We ran r²SCAN+rVV10 on CuCdMnPtO6 [Pmma] and found that its Debye-averaged speed of sound is 3.25 km s⁻¹, its fastest elastic wave speed in any crystal direction is 7.06 km s⁻¹, its minimum sound velocity over all directions is 1.81 km s⁻¹, its polycrystalline specific acoustic impedance ρv_L is 49.4 MRayl and its Cahill minimum thermal conductivity κ_min at 300 K is 1.15 W/(m K). We ran DFT (r2SCAN) on GaAl3As4 [P-43m] and found that its Debye-averaged speed of sound is 3.67 km s⁻¹, its fastest elastic wave speed in any crystal direction is 6.11 km s⁻¹, its minimum sound velocity over all directions is 2.76 km s⁻¹, its polycrystalline specific acoustic impedance ρv_L is 23.5 MRayl and its Cahill minimum thermal conductivity κ_min at 300 K is 0.77 W/(m K). We ran r²SCAN+U on CaCo5O10 [No. 15] and found that its Debye-averaged speed of sound is 3.01 km s⁻¹, its fastest elastic wave speed in any crystal direction is 8.26 km s⁻¹, its minimum sound velocity over all directions is 1.96 km s⁻¹, its polycrystalline specific acoustic impedance ρv_L is 24.0 MRayl and its Cahill minimum thermal conductivity κ_min at 300 K is 1.12 W/(m K). We ran DFT (r2SCAN) on Al2Si2O7 [P-1] and found that its Debye-averaged speed of sound is 5.79 km s⁻¹, its fastest elastic wave speed in any crystal direction is 10.51 km s⁻¹, its minimum sound velocity over all directions is 4.45 km s⁻¹, its polycrystalline specific acoustic impedance ρv_L is 29.6 MRayl and its Cahill minimum thermal conductivity κ_min at 300 K is 1.57 W/(m K). We ran DFT (r2SCAN) on β-silylpotassium [No. 62] and found that its Debye-averaged speed of sound is 2.75 km s⁻¹, its fastest elastic wave speed in any crystal direction is 4.58 km s⁻¹, its minimum sound velocity over all directions is 1.94 km s⁻¹, its polycrystalline specific acoustic impedance ρv_L is 6.2 MRayl and its Cahill minimum thermal conductivity κ_min at 300 K is 0.76 W/(m K). We ran r²SCAN+U on Bi2MnO4 [P21/c] and found that its Debye-averaged speed of sound is 1.66 km s⁻¹, its fastest elastic wave speed in any crystal direction is 3.89 km s⁻¹, its minimum sound velocity over all directions is 0.84 km s⁻¹, its polycrystalline specific acoustic impedance ρv_L is 21.9 MRayl and its Cahill minimum thermal conductivity κ_min at 300 K is 0.50 W/(m K). When zinc-blende CdS [F-43m] is calculated with DFT (r2SCAN), the Debye-averaged speed of sound is 2.11 km s⁻¹, the fastest elastic wave speed in any crystal direction is 4.48 km s⁻¹, the minimum sound velocity over all directions is 1.40 km s⁻¹, the polycrystalline specific acoustic impedance ρv_L is 19.8 MRayl and the Cahill minimum thermal conductivity κ_min at 300 K is 0.49 W/(m K). We ran r²SCAN+U on CuRhO2 [No. 194] and found that its Debye-averaged speed of sound is 2.83 km s⁻¹, its fastest elastic wave speed in any crystal direction is 7.65 km s⁻¹, its minimum sound velocity over all directions is 1.81 km s⁻¹, its polycrystalline specific acoustic impedance ρv_L is 41.2 MRayl and its Cahill minimum thermal conductivity κ_min at 300 K is 1.02 W/(m K). When cesium metagermanate (Cs2GeO3) [No. 12] is calculated with DFT (r2SCAN), the Debye-averaged speed of sound is 1.46 km s⁻¹, the fastest elastic wave speed in any crystal direction is 3.66 km s⁻¹, the minimum sound velocity over all directions is 0.52 km s⁻¹, the polycrystalline specific acoustic impedance ρv_L is 14.3 MRayl and the Cahill minimum thermal conductivity κ_min at 300 K is 0.39 W/(m K). When KAuO2 [Pmmm] is calculated with DFT (r2SCAN), the Debye-averaged speed of sound is 1.90 km s⁻¹, the fastest elastic wave speed in any crystal direction is 6.17 km s⁻¹, the minimum sound velocity over all directions is 1.04 km s⁻¹, the polycrystalline specific acoustic impedance ρv_L is 25.2 MRayl and the Cahill minimum thermal conductivity κ_min at 300 K is 0.62 W/(m K). We ran DFT (r2SCAN) on ordered Ge0.25Si0.75 [No. 122] and found that its Debye-averaged speed of sound is 5.05 km s⁻¹, its fastest elastic wave speed in any crystal direction is 7.90 km s⁻¹, its minimum sound velocity over all directions is 4.02 km s⁻¹, its polycrystalline specific acoustic impedance ρv_L is 23.7 MRayl and its Cahill minimum thermal conductivity κ_min at 300 K is 1.03 W/(m K). We ran DFT (r2SCAN) on lanthanum borate (LaBO3) [No. 63] and found that its Debye-averaged speed of sound is 3.47 km s⁻¹, its fastest elastic wave speed in any crystal direction is 7.55 km s⁻¹, its minimum sound velocity over all directions is 2.71 km s⁻¹, its polycrystalline specific acoustic impedance ρv_L is 29.7 MRayl and its Cahill minimum thermal conductivity κ_min at 300 K is 1.05 W/(m K). When TlLa2VMo2O12 [No. 15] is calculated with DFT (r2SCAN), the Debye-averaged speed of sound is 2.57 km s⁻¹, the fastest elastic wave speed in any crystal direction is 5.47 km s⁻¹, the minimum sound velocity over all directions is 1.80 km s⁻¹, the polycrystalline specific acoustic impedance ρv_L is 26.9 MRayl and the Cahill minimum thermal conductivity κ_min at 300 K is 0.79 W/(m K). When RaNiO3 [No. 194] is calculated with DFT (r2SCAN), the Debye-averaged speed of sound is 2.17 km s⁻¹, the fastest elastic wave speed in any crystal direction is 5.79 km s⁻¹, the minimum sound velocity over all directions is 1.24 km s⁻¹, the polycrystalline specific acoustic impedance ρv_L is 33.2 MRayl and the Cahill minimum thermal conductivity κ_min at 300 K is 0.74 W/(m K). We ran r²SCAN+rVV10 on CsTl3Sn4S6 [P21] and found that its Debye-averaged speed of sound is 1.12 km s⁻¹, its fastest elastic wave speed in any crystal direction is 2.86 km s⁻¹, its minimum sound velocity over all directions is 0.46 km s⁻¹, its polycrystalline specific acoustic impedance ρv_L is 12.6 MRayl and its Cahill minimum thermal conductivity κ_min at 300 K is 0.25 W/(m K). When vanadyl trifluoride (VOF3) [No. 88] is calculated with DFT (r2SCAN), the Debye-averaged speed of sound is 2.12 km s⁻¹, the fastest elastic wave speed in any crystal direction is 4.12 km s⁻¹, the minimum sound velocity over all directions is 1.49 km s⁻¹, the polycrystalline specific acoustic impedance ρv_L is 9.9 MRayl and the Cahill minimum thermal conductivity κ_min at 300 K is 0.68 W/(m K). When TlNi3ScHf3Te8 [Cm] is calculated with DFT (r2SCAN), the Debye-averaged speed of sound is 1.39 km s⁻¹, the fastest elastic wave speed in any crystal direction is 3.76 km s⁻¹, the minimum sound velocity over all directions is 0.92 km s⁻¹, the polycrystalline specific acoustic impedance ρv_L is 16.2 MRayl and the Cahill minimum thermal conductivity κ_min at 300 K is 0.30 W/(m K). When Zn2FeF6 [C2/m] is calculated with r²SCAN+U, the Debye-averaged speed of sound is 2.29 km s⁻¹, the fastest elastic wave speed in any crystal direction is 5.90 km s⁻¹, the minimum sound velocity over all directions is 1.42 km s⁻¹, the polycrystalline specific acoustic impedance ρv_L is 19.9 MRayl and the Cahill minimum thermal conductivity κ_min at 300 K is 0.84 W/(m K). We ran DFT (r2SCAN) on Cs3SrSiS4I [P21/c] and found that its Debye-averaged speed of sound is 1.48 km s⁻¹, its fastest elastic wave speed in any crystal direction is 3.18 km s⁻¹, its minimum sound velocity over all directions is 0.92 km s⁻¹, its polycrystalline specific acoustic impedance ρv_L is 9.2 MRayl and its Cahill minimum thermal conductivity κ_min at 300 K is 0.27 W/(m K). When Be2GeS4 [No. 111] is calculated with DFT (r2SCAN), the Debye-averaged speed of sound is 4.55 km s⁻¹, the fastest elastic wave speed in any crystal direction is 7.43 km s⁻¹, the minimum sound velocity over all directions is 3.31 km s⁻¹, the polycrystalline specific acoustic impedance ρv_L is 20.6 MRayl and the Cahill minimum thermal conductivity κ_min at 300 K is 1.06 W/(m K). We ran DFT (r2SCAN) on MgGa2GeN4 [Pmn21] and found that its Debye-averaged speed of sound is 4.89 km s⁻¹, its fastest elastic wave speed in any crystal direction is 8.09 km s⁻¹, its minimum sound velocity over all directions is 4.07 km s⁻¹, its polycrystalline specific acoustic impedance ρv_L is 40.7 MRayl and its Cahill minimum thermal conductivity κ_min at 300 K is 1.38 W/(m K). When GaSCl [No. 198] is calculated with DFT (r2SCAN), the Debye-averaged speed of sound is 1.60 km s⁻¹, the fastest elastic wave speed in any crystal direction is 2.73 km s⁻¹, the minimum sound velocity over all directions is 1.07 km s⁻¹, the polycrystalline specific acoustic impedance ρv_L is 7.1 MRayl and the Cahill minimum thermal conductivity κ_min at 300 K is 0.34 W/(m K). We ran DFT (r2SCAN) on CoAl5Te3O18 [No. 12] and found that its Debye-averaged speed of sound is 5.60 km s⁻¹, its fastest elastic wave speed in any crystal direction is 9.68 km s⁻¹, its minimum sound velocity over all directions is 3.58 km s⁻¹, its polycrystalline specific acoustic impedance ρv_L is 48.4 MRayl and its Cahill minimum thermal conductivity κ_min at 300 K is 1.61 W/(m K). When lithia (Li2O) [No. 225] is calculated with DFT (r2SCAN), the Debye-averaged speed of sound is 6.62 km s⁻¹, the fastest elastic wave speed in any crystal direction is 10.27 km s⁻¹, the minimum sound velocity over all directions is 5.54 km s⁻¹, the polycrystalline specific acoustic impedance ρv_L is 19.8 MRayl and the Cahill minimum thermal conductivity κ_min at 300 K is 1.84 W/(m K).